We ran r²SCAN with HSE06 band edges on Hf on Sn's site in pyrite-type SnO2 (Pa-3) (in the growth that favours it most) (remark: further charges may be stable) and found that its formation energy with Fermi level at valence band top (charge 0) is 0.48 eV.